Calculated properties

Task: estimate the HSE06 hybrid DFT result for Ca_{Ba}^0 in trigonal BaCaAu2As2 [P-3m1, No. 164] (24-site supercell).
Answer: calculated HOMO-LUMO gap 0.000 eV

Q: What does DFT-LDA give for V_{La}^0 in rhombohedral La2PbI2 [R-3m, No. 166] (35-site supercell)?
A: The calculated HOMO-LUMO gap is 0.000 eV.

Task: estimate the DD-r2SCANH result for V_{N}^0 (site 1 of 3) in rhombohedral Ga6N5P [R3, No. 146] (24-site supercell).
Answer: calculated HOMO-LUMO gap 0.923 eV, net μ_spin per cell 1 μB and largest atomic spin magnetic moment 0.099 μB

Q: What does HSE06 hybrid DFT give for Ti_{Cr} (site 1 of 3) in triclinic TlCr5Se8 [P-1, No. 2] (1/10 substitution)?
A: The calculated HOMO-LUMO gap is 0.826 eV, the net μ_spin per cell is 28 μB and the largest atomic spin magnetic moment is 3.212 μB.

Task: estimate the r2SCAN meta-GGA result for Sn_{Ga} (site 1 of 2) in rhombohedral In2Ga2Al3N7 [R3m, No. 160] (1/6 substitution).
Answer: calculated HOMO-LUMO gap 0.000 eV

Q: What does HSE06 hybrid DFT give for V_{B}^0 (site 3 of 5) in monoclinic InB5N4As2 [Cm, No. 8] (36-site supercell)?
A: The calculated HOMO-LUMO gap is 0.000 eV.

Q: What does GAM give for V_{Pt}^0 in a sheet of AcPtI (24-site supercell)?
A: The calculated HOMO-LUMO gap is 0.036 eV.

Q: What does vdW-DF3-opt2 give for Be_{B} in cubic In3BN4 [P-43m, No. 215] (1/8 substitution)?
A: The calculated HOMO-LUMO gap is 0.000 eV.

Task: estimate the GGA-PBEsol result for Ga_{Mg}^0 in trigonal MgGa2SnO6 [P-3m1, No. 164] (40-site supercell).
Answer: calculated HOMO-LUMO gap 0.000 eV

Task: estimate the GGA-PBEsol result for a neutral Ag vacancy (next to 3 Ag, 2 S and 1 Te) in Ag2TeS [Pc] (32-atom cell).
Answer: calculated HOMO-LUMO gap 0.000 eV

Q: What does DFT-LDA give for As_{Se} in orthorhombic Cu2CdSnS2Se2 [Fmm2, No. 42] (1/8 substitution)?
A: The calculated HOMO-LUMO gap is 0.000 eV.

Task: estimate the HSE12s result for Mg_{Zr}^0 in cubic MgZrRhIn [F-43m, No. 216] (32-site supercell).
Answer: calculated HOMO-LUMO gap 0.000 eV and largest atomic spin magnetic moment 0.122 μB

Q: What does DD-RSH-CAM give for W_{Ta} in orthorhombic K3TaSe2Po2 [Fmm2, No. 42] (1/4 substitution)?
A: The calculated HOMO-LUMO gap is 1.777 eV, the net μ_spin per cell is 1 μB and the largest atomic spin magnetic moment is 0.835 μB.

Q: What does HSE06 hybrid DFT give for Al_{Mo} in a sheet of molybdenum ditelluride (MoTe2) (doped with 25% aluminum) (remark: doubtful: the moment doesn't fit the electron count, so bands are partly filled on this k-mesh)?
A: The calculated HOMO-LUMO gap is 0.000 eV, the net μ_spin per cell is 2 μB and the largest atomic spin magnetic moment is 0.475 μB.

Task: estimate the r2SCAN meta-GGA result for P substituting for S (site 2 of 3) in InGaS3 [P61] (1 in 18).
Answer: calculated HOMO-LUMO gap 0.983 eV

Task: estimate the HSE06 hybrid DFT result for Ga substituting for Mg (site 3 of 3) in Mg3Cd2Zn3S8 [Pm] (1 in 6).
Answer: calculated HOMO-LUMO gap 0.000 eV

Q: What does GGA-PBEsol give for V_{Ga}^0 (site 3 of 6) in orthorhombic Ga8As5Sb3 [Pmm2, No. 25] (32-site supercell)?
A: The calculated HOMO-LUMO gap is 0.000 eV.

Q: What does HSE06 hybrid DFT give for the neutral vanadium self-interstitial in rhombohedral Ag3VS3Se [R3m, No. 160] (32-site supercell)?
A: The calculated HOMO-LUMO gap is 0.938 eV, the net μ_spin per cell is 5 μB and the largest atomic spin magnetic moment is 2.458 μB.

Task: estimate the GGA-PBEsol result for Te_{Sn}^0 in monoclinic SnGeSeTe [Pm, No. 6] (32-site supercell).
Answer: calculated HOMO-LUMO gap 0.000 eV

Q: What does rev-vdW-DF2 give for orthorhombic Hg3ZnTe4 [Amm2, No. 38]?
A: The calculated HOMO-LUMO gap is 0.000 eV.

Task: estimate the DFT-LDA result for V_{Sc}^0 in tetragonal ScAsSe [I4/mmm, No. 139] (30-site supercell).
Answer: calculated HOMO-LUMO gap 0.000 eV

Q: What does r2SCAN0 give for V_{H}^0 in monoclinic Rb2ZnAsH [P21/m, No. 11] (30-site supercell)?
A: The calculated HOMO-LUMO gap is 1.699 eV, the net μ_spin per cell is 1 μB and the largest atomic spin magnetic moment is 0.082 μB.

Q: What does r2SCAN+rVV10 give for trigonal W2Mo2S5Te3 [P3m1, No. 156]?
A: The calculated HOMO-LUMO gap is 0.022 eV.

Task: estimate the r2SCAN50 result for N substituting for O (next to 2 Ge and 1 Ti) in TiGeO4 [Pmc21] (1 in 16).
Answer: calculated HOMO-LUMO gap 6.585 eV, net μ_spin per cell 1 μB and largest atomic spin magnetic moment 0.637 μB

Q: What does DFT-LDA give for Al_{B} (site 1 of 6) in orthorhombic B8N3P4As [Pmm2, No. 25] (1/32 substitution)?
A: The calculated HOMO-LUMO gap is 0.000 eV.

Q: What does vdW-DF-cx give for Cu_{i}^0 in monoclinic Ag2HgSiSe2Te2 [C2, No. 5] (32-site supercell)?
A: The calculated HOMO-LUMO gap is 0.000 eV.

Task: estimate the evGW@r2SCAN result for MgBi2F12 [P-1].
Answer: calculated HOMO-LUMO gap 7.488 eV

Q: What does HSE06 hybrid DFT give for P_{Ga}^0 (site 2 of 4) in orthorhombic Ga4Al4P5As3 [Pmm2, No. 25] (32-site supercell)?
A: The calculated HOMO-LUMO gap is 0.000 eV and the largest atomic spin magnetic moment is 0.000 μB.

Q: What does HSE06 hybrid DFT give for V_{Ge}^0 in tetragonal SrGeN2 [I-42d, No. 122] (32-site supercell)?
A: The calculated HOMO-LUMO gap is 1.459 eV, the net μ_spin per cell is 4 μB and the largest atomic spin magnetic moment is 0.575 μB.

Task: estimate the HSE06 hybrid DFT result for Al_{Hg} (site 2 of 2) in trigonal Cd4Hg2Se5Te [P3m1, No. 156] (1/6 substitution).
Answer: calculated HOMO-LUMO gap 0.000 eV

Q: What does SOGGA11 give for Ga_{Cr} in triclinic BaCrP2O7 [P-1, No. 2] (1/4 substitution)?
A: The calculated HOMO-LUMO gap is 0.686 eV.

Q: What does Hartree-Fock give for In_{Cu} in åkermanite-type Sr2CuSi2O7 (1/4 substitution)?
A: The calculated HOMO-LUMO gap is 3.310 eV.